Calculated properties

r2SCAN predicts that B2Hf (P6/mmm) (AlB2 structure, sheared on the (10-10) plane in the [-12-10] direction, all other stresses zero) has a B–B distance for the most elongated B–B neighbor pair under 0% shear strain of 1.811 Å, a B–B distance for the most elongated B–B neighbor pair under 1.4% shear strain of 1.824 Å, a B–B distance for the most elongated B–B neighbor pair under 3.5% shear strain of 1.844 Å, a B–B distance for the most elongated B–B neighbor pair under 7% shear strain of 1.880 Å, a B–B distance for the most elongated B–B neighbor pair under 10.5% shear strain of 1.922 Å and a B–B distance for the most elongated B–B neighbor pair under 14% shear strain of 1.982 Å.